First-principles data

Q: What does ωB97M-V/SMD//B3LYP-D4 with 12 explicit outer waters give for Ag(H2O)4+ + CH2N5- = Ag(CH2N5)(H2O) + 3 H2O (in aqueous solution) (ligand, in any protonation state: 5-aminotetrazolate) (remark: this method missed its lab check; the method's mean absolute error on like measurements is 1.8 log units)?
A: The log K for binding at 25 °C is 1.9 and the ΔrG° at 25 °C is -10.7 kJ/mol.

Task: estimate the r²SCAN-D4//ωB97X-D3(BJ) result for the gas-phase reaction MoCl5 + Si(NH2)(OSiH3)3 → Mo(NH2)Cl4 + SiCl(OSiH3)3 (second reactant: a molecular model of an amino group on oxide; surface modeled: silicon oxynitride) (remark: not checked against measurements).
Answer: ΔHr(T = 298 K) -51.0 kJ/mol

Q: What does ωB97M(2)//PBE0-D3(BJ) give for the gas-phase reaction HfCp(OiPr)3 → HfCpH(OiPr)2 + Me2CO (remark: not checked against measurements; the saddle lies below the separated products)?
A: The one-step enthalpic barrier at 298 K is 195.2 kJ/mol.

Q: What does r²SCAN on r²SCAN+rVV10 geometries give for a C atom (in a molecule with no bond to the surface; bonded to 3 H and O) of intact adsorbed Hf(MeCp)2Me(OMe) on α-cristobalite SiO2(101) surface with 4.9 single silanol groups per nm² (0.61 nm⁻² coverage)?
A: The ground-state Bader charge of C is 0.52 e, the q_Bader(C) with the core hole (hole charge included) is -0.58 e and the Bader electrons gained by the adsorbate upon core-hole creation (overestimates the charge transfer) is 0.05.